Q: What does LAK give for hexagonal Pd2Ge (P-62m) (r2SCAN structure)?
A: The product ρλ of resistivity and mean free path (constant mean free path, along a) is 19.5 ×10⁻¹⁶ Ω m², the product ρλ of resistivity and mean free path (constant mean free path, along c) is 13.6 ×10⁻¹⁶ Ω m² and the product ρλ of resistivity and mean free path (constant mean free path, from the conductivity's mean over directions) is 17.0 ×10⁻¹⁶ Ω m².

Task: estimate the transition-state theory on r2SCAN+rVV10 result for the reaction [CHO2]* + MoCl5 → Cl* + [CHO2]MoCl4* at a full inhibitor layer of HCOOH (bound by HCOOH → CHO2* + ½ H2; 5.6 per nm²) on clean TiN(100) (supercell area 1.78 nm², p$_{gas}$ = 10 Pa) (remark: not checked against measurements; each molecule is taken to wait as the bound ion; from a constrained structure, not a true saddle; the adsorbed precursor is ionized, so this holds only at about one per cell; with estimated vibrations).
Answer: Arrhenius activation energy of the reaction from the adsorbed state (400 °C) 1.04 eV, log10 of the prefactor of the reaction from the adsorbed state in s⁻¹ (400 °C) 11.3, log10 of the rate constant of the reaction from the adsorbed state in s⁻¹ (400 °C) 3.5 and log10 of the forward rate per site in s⁻¹, ignoring the reverse reaction (400 °C) 1.5

Q: What does transition-state theory on r2SCAN+rVV10 give for tetrakis(dimethylamido)hafnium adsorbed on a full inhibitor layer of acetic acid (bound by AcOH + OH* → C2H3O2* + H2O; 4.5 per nm²), less one molecule per cell, on hydroxylated monoclinic ZrO$_{2}$($\bar{1}$11) with 4.5 bridging OH nm⁻² (supercell area 1.33 nm², p$_{gas}$ = 10 Pa) (remark: not checked against measurements; with estimated vibrations)?
A: The log10 of the equilibrium fractional coverage by the intact molecule, ignoring reactions (250 °C) is -11.5.

Q: What does r2SCAN give for an O atom (bonded to 2 Ga and 1 Zn at 1.79 to 1.99 Å) in amorphous oxide with a metal composition of In:Ga:Zn = 2:1:2 (no defects, quench #4) (remark: such values missed their lab check; a learned potential made the glass)?
A: The quadrupole coupling C_Q of ¹⁷O is -4.54 MHz and the field-gradient asymmetry η is 0.83.

Task: estimate the r2SCAN result for a Zn atom (bonded to 4 O; 2.16 Å from the defect) at an O vacancy (charge +2; the missing O was bonded to 2 In and 2 Zn; nearest metals In at 2.0 Å, Zn at 2.2 Å, Zn at 2.3 Å, Ga at 3.4 Å and Ga at 3.8 Å) in a-InGaZnO$_{4}$ (low density, 5.24 g/cc) (remark: such values missed their lab check; a learned potential made the glass; includes a lasting rearrangement of the glass).
Answer: quadrupole coupling C_Q of ⁶⁷Zn 38.6 MHz and field-gradient asymmetry η 0.67

Task: estimate the LAK on r2SCAN geometries result for an O atom (bonded to 2 In and 2 Zn; 2.43 Å from the defect) at an O vacancy (charge +2; the missing O was bonded to 3 In; nearest metals In at 2.1 Å, In at 2.3 Å, In at 2.9 Å, Zn at 2.9 Å and Zn at 3.1 Å) in amorphous In-Zn oxide (In:Zn = 1:5) (remark: such values missed their lab check; a learned potential made the glass; includes a lasting rearrangement of the glass).
Answer: quadrupole coupling C_Q of ¹⁷O 3.99 MHz

Q: What does HSE06 + Boltzmann transport with a constant mean free path give for Pt$_{5}$TlP (P4/mmm) (r2SCAN-optimized geometry) (remark: not checked against measurements)?
A: The transverse orbital magnetoresistance Δρ/ρ (averaged over three axes, with field times mean free path at 100 T nm) is 1.2 %, the transverse orbital magnetoresistance Δρ/ρ (averaged over three axes, with field times mean free path at 1000 T nm) is 44 %, the longitudinal orbital magnetoresistance Δρ/ρ (averaged over three axes, with field times mean free path at 100 T nm) is 0.32 % and the longitudinal orbital magnetoresistance Δρ/ρ (averaged over three axes, with field times mean free path at 1000 T nm) is 9.2 %.

Q: What does LAK give for KBi2 (Fd-3m) (r2SCAN structure) (remark: without dispersion, so weakly bound layers or chains may lie too far apart)?
A: The ballistic conductance per area (across the (001) plane) is 0.525 ×10¹⁵ S/m², the ballistic conductance per area (across the (110) plane) is 0.533 ×10¹⁵ S/m² and the ballistic conductance per area (across the (111) plane) is 0.476 ×10¹⁵ S/m².

Q: What does PBE0-D4//rev-vdW-DF2 give for gaseous OsC4O4 in the saturated vapor over solid Os3(CO)12 (molecular crystal, space group P21/c, Z = 4 in the primitive cell) (remark: the same calculation in rev-vdW-DF2 missed its lab check on differences between like compounds; melting and decomposition are ignored; this method overstates metal-organics' vapor pressures, on average over tenfold)?
A: The mole fraction (at the temperature where the vapor pressure is 1 Torr) is 1.2e-14.

Q: What does r2SCAN on r2SCAN+rVV10 geometries give for one CO molecule in porous carbon-doped oxide (SiCOH) with a methyl-to-silicon ratio of 2:3 (Si$_{27}$C$_{18}$O$_{45}$H$_{54}$ supercell) (bottleneck of one cell, d(center–nearest atom) = 3.03 Å in the unperturbed host, guest–host d$_{min}$ = 2.97 Å for O···H) (remark: not checked against measurements; the glass is a bond-switching model; the gas only turns or shifts at the saddle; the top is approximate, as no saddle converged)?
A: The barrier to permeation (highest point of the easiest path through the glass, relative to the free gas) is -0.03 eV and the barrier to diffusion (highest point of the easiest path through the glass, relative to the lowest site) is 0.03 eV.

Q: What does transition-state theory on rev-vdW-DF2//r2SCAN+rVV10 give for the reaction HfCp2Cl2 → Hf(C5H5)2Cl* + Cl* (HfCp2Cl2 = dichlorobis(cyclopentadienyl)hafnium) at a full inhibitor layer of bis(dimethylamino)dimethylsilane (bound by SiMe2(NMe2)2 → SiC4H12N* + C2H6N*; 1.3 per nm²) on clean (110) facet of W (supercell area 1.48 nm², p$_{gas}$ = 10 Pa) (remark: not checked against measurements; its electronic state is in doubt; the inhibitors move aside, over an unknown barrier; with estimated vibrations)?
A: The log10 of the rate constant of the reaction from the adsorbed state in s⁻¹ (250 °C) is -0.7.

Q: What does rev-vdW-DF2 give for CH3C(CH)OH adsorbed on Al/Rh-terminated RhAl(110)?
A: The shortest bond from adsorbate C to surface Rh is 2.10 Å, the shortest bond from adsorbate C to surface Al is 2.36 Å, the shortest bond from adsorbate O to surface Al is 2.01 Å, the longest C-H bond length within the adsorbate is 1.11 Å, the longest C-C bond length within the adsorbate is 1.50 Å and the C-O bond length within the adsorbate is 1.46 Å.

Task: estimate the r2SCAN result for t-Hf$_{0.5}$Zr$_{0.5}$O$_{2}$ (P42/nmc) with 6.25% N on the anion sites and 3.12% compensating O vacancies (per O site) (stress-free, Hf$_{16}$Zr$_{16}$O$_{58}$N$_{4}$ SQS supercell, one configuration) (remark: the same calculation in r2SCAN+rVV10 missed its lab check; the tetragonal cell is distorted, and is tetragonal only on average; the cell is held, and may deform if free).
Answer: mean static permittivity (at fixed strain) 39.2, lowest principal static permittivity (at fixed strain) 22.7, middle principal static permittivity (at fixed strain) 45.6 and highest principal static permittivity (at fixed strain) 49.3

Task: estimate the r2SCAN result for Ti on the Si site at the (112)[1$\bar{1}$0] symmetric tilt grain boundary in C11b WSi$_{2}$ (solute at the most compressed Si site of the GB, 1 atom per 0.82 nm²) (remark: not checked against measurements).
Answer: segregation energy from a substitutional site in bulk WSi2 (negative if bound) -0.18 eV

Q: What does B3LYP-D4/C-PCM with no outer waters give for the dication [Ru(C$_{3}$H$_{4}$N$_{2}$)(OH)(H$_{2}$O)$_{4}$]²⁺ in water (octahedral, doublet, ligand bound by 1 ring N, protonated at ring N; ligand, in any protonation state: imidazole)?
A: The highest harmonic wavenumber is 3803 cm-1.

Task: estimate the transition-state theory on optB88-vdW//r2SCAN+rVV10 result for the reaction PH2(tBu) → C4H10P* + H* (by P-H scission, with the H going to the surface's O, opening one of the surface's Si-O bonds; PH2(tBu) = (tert-butyl)phosphine) on dried amorphous SiO2, with strained, exposed Si and 1.4 free OH per nm² (1.45 nm² cell, gas at 10 Pa) (remark: r2SCAN+rVV10 missed its lab check on sticking probabilities; one patch of a glass that a learned potential made; the slab has a lower form).
Answer: Arrhenius activation energy of the reaction from the adsorbed state (250 °C) 0.86 eV, log10 of the rate constant of the reaction from the adsorbed state in s⁻¹ (250 °C) 4.8, log10 of the reverse rate constant in s⁻¹ (250 °C) 4.0 and log10 of the forward rate per site in s⁻¹, ignoring the reverse reaction (250 °C) 3.4

Q: What does HSE06 give for Cu on Ga's site next to a vacancy of As in zinc-blende GaAs (F-43m) (in its lowest form at each charge)?
A: The lowest principal value of the elastic dipole (positive if it expands the crystal) (charge +1, Fermi level at the valence band top) is 3.0 eV, the middle principal value of the elastic dipole (positive if it expands the crystal) (charge +1, Fermi level at the valence band top) is 8.4 eV and the highest principal value of the elastic dipole (positive if it expands the crystal) (charge +1, Fermi level at the valence band top) is 8.4 eV.

Task: estimate the B2GP-PLYP-D3(BJ)//ωB97X-D3(BJ) result for gaseous TiBr2 (name: titanium dibromide) (remark: not checked against measurements; spin-contaminated).
Answer: vertical electron affinity 1.20 eV

Q: What does HSE06 on r2SCAN+rVV10 geometries give for layered hexagonal (held flat) AlN with Be on 2.08% of the cation sites and O on 2.08% of the anion sites (stress-free, one quasi-random Al47BeN47O cell) (remark: this method missed its lab check)?
A: The calculated band gap (counting any defect levels) is 4.76 eV.

Q: What does r2SCAN+rVV10 give for the reaction C=C + HF → C(F)-CH of one molecule with one C=C bond in amorphous C$_{96}$H$_{54}$ (a-C:H, [H] = 36 at.%) (at one 1.34 Å bond picked for a low transition state, with the attacked C bonded to 3 C, and the double bond's other C to 1 H and 2 C at angles of 116° and 128° to the bond, before the molecule comes) (remark: the glass is a bond-switching model)?
A: The Bader charge of the attacked C is -0.13 e and the Bader charge of the double bond's other C is 0.02 e.

Task: estimate the LDA on r2SCAN+rVV10 geometries result for N substituting for O at the 180° domain wall on (010) in ferroelectric orthorhombic (Pca2_1) HfO$_{2}$ (no sign change of the tetragonal X$_{2}$⁻ mode, polar layers in register, net charge -1, defect at fractional position (0.25, 0.75, 0.25) of the nonpolar parent, O site with CN = 3, wall area 53 Å² per defect, wall migration by the shift-inside path (O stays in its cation tetrahedron)) (remark: not checked against measurements).
Answer: barrier for the same area of wall without the defect 0.191 eV

Q: What does PBE0-D3(BJ)//ωB97X-D3(BJ) give for the gas-phase reaction MoOCl4 + SiF(OSiH3)3 → Mo(OSi(OSiH3)3)Cl4F (second reactant: a molecular model of a fluoride; surface modeled: silica) (remark: not checked against measurements)?
A: The activation enthalpy at 298 K (from separated reactants, singlet path) is 117.6 kJ/mol.

Q: What does RPBE//rev-vdW-DF2 give for the reaction BC* → B* + C* on Si-terminated IrSi(011) (axes b < a < c) (remark: not checked against measurements; the surface itself rearranges)?
A: The reaction energy (each species adsorbed separately) is 0.76 eV.

Task: estimate the r2SCAN ΔSCF result for a Hf atom (bonded to 4 O at 2.08 to 2.24 Å and 1 W at 2.80 Å; 2.5 Å into the orthorhombic Hf0.5Zr0.5O2 from the electrode's outer plane that the polarization points towards) in a stack of orthorhombic-phase Hf$_{0.5}$Zr$_{0.5}$O$_{2}$ layer contacted on both sides by tungsten (001) (remark: atoms' shifts narrowly missed their lab check; one small model of the interface; a final state screened by an electron from the metal, up to 1 eV under the poorly screened one; the oxide's binding energies are probably too high).
Answer: difference of the Hf 4f binding energy from that of gaseous HfF4 (the solid's counted from the Fermi level, and the gas's from the vacuum level) -9.47 eV

Task: estimate the rev-vdW-DF2 result for the H-transfer step from adsorbed NHNH to the Mo(321) surface, NHNH* → NHN* + H*.
Answer: N-H distance in the transition state (breaking bond) 1.31 Å, magnitude of the transition state's imaginary frequency (rigid slab) 1121 cm-1, net Bader charge on the adsorbate in the transition state -1.28 e and zero-point correction to the forward barrier -0.19 eV

Q: What does r2SCAN give for TaPd2 (Immm) (r2SCAN structure, axes a < b < c)?
A: The ballistic conductance per area (across the (001) plane) is 0.496 ×10¹⁵ S/m², the ballistic conductance per area (across the (100) plane) is 0.922 ×10¹⁵ S/m², the ballistic conductance per area (across the (010) plane) is 0.892 ×10¹⁵ S/m², the ballistic conductance per area (across the (110) plane) is 0.905 ×10¹⁵ S/m², the ballistic conductance per area (across the (101) plane) is 0.907 ×10¹⁵ S/m² and the ballistic conductance per area (across the (011) plane) is 0.838 ×10¹⁵ S/m².

Q: What does r2SCAN+rVV10 give for TiCp(NMe2)3 adsorbed on hydroxylated α-Al2O3(0001), with 15.3 bridging OH per nm² (0.73 intact molecules per nm²)?
A: The deformation energy of the surface is 0.03 eV, the deformation energy of the adsorbate is 0.14 eV, the interaction energy of the deformed adsorbate and surface is -1.19 eV and the nonlocal dispersion term of the adsorption energy is -0.71 eV.

Task: estimate the PBEsol (partly with r2SCAN force constants) + T-matrix and Boltzmann transport result for Ta substituting for C in 3C-silicon carbide (F$\bar{4}$3m) (1×10²⁰ cm⁻³ defects in the +1 charge state, Ta displaced from the lattice site on relaxation, without phonon–carrier scattering) (remark: the same calculation in r2SCAN missed its lab check on dopants that give free carriers; the defect's scattering is probably a little low; from a small supercell, whose images affect the defect strongly).
Answer: mean phonon-defect scattering rate from the force-constant change alone (2 THz) 0.40 ns⁻¹, mean phonon-defect scattering rate from the force-constant change alone (3 THz) 2.6 ns⁻¹, mean phonon-defect scattering rate from the force-constant change alone (4 THz) 12 ns⁻¹, mean phonon-defect scattering rate from the force-constant change alone (6 THz) 230 ns⁻¹, mean phonon-defect scattering rate from the force-constant change alone (8 THz) 190 ns⁻¹ and mean phonon-defect scattering rate from the force-constant change alone (12 THz) 140 ns⁻¹

Q: What does r2SCAN+rVV10//rev-vdW-DF2 give for the reaction Ti(N(CH3)2)Cl* → TiCl* + N(CH3)2* on Al-terminated γ-TiAl(110) (remark: this method puts whole depositions too far uphill; the energy of spin polarization is rev-vdW-DF2's; the slab's lower magnetic state isn't used)?
A: The reaction energy (each species adsorbed separately) is 0.78 eV.

Q: What does RPBE give for S substituting for Si at the coincidence interface of Si-terminated NiSi2(111) with Ti-terminated TiN(111) (one solute atom per 0.88 nm², matched at 7:12 surface cells, rotated by 10.9°, TiN strained by -2.8% and -2.8%) (remark: the same calculation in r2SCAN missed its lab check; an idealized interface, with no sites tried inside the TiN; the conductor would break within itself first)?
A: The Rice-Wang change in the work of separation per solute atom (negative if embrittling) (solute on the NiSi2 fracture surface) is -0.11 eV.

Task: estimate the LAK on r2SCAN geometries result for a Ga atom (bonded to 5 O at 1.88 to 1.94 Å) in a-In-Ga-O (cation ratio In:Ga = 1:1) (no defects, quench #3) (remark: such values missed their lab check; a learned potential made the glass).
Answer: quadrupole coupling C_Q of ⁷¹Ga 9.2 MHz

Task: estimate the ωB97M-V/C-PCM//B3LYP-D4 result for Si–Si bond rupture on H₂O attack in aqueous medium (silicon represented by the cluster SiH$_{2}$F–SiH$_{3}$) (extra explicit H2O: 3, medium: pure water, path: associative, not the lowest found) (remark: this method missed its lab check).
Answer: Gibbs energy barrier at 25 °C (largest rise from the reactants or any minimum reached first) 105.3 kJ/mol